{"compound": "GeNi₃PdSi", "space_group": "P3m1, trigonal", "system": "Pt replacing Pd, 1 out of 6", "method": "N12", "N(E) within ~0.4 eV of E_F [states/eV per atom]": 0.496}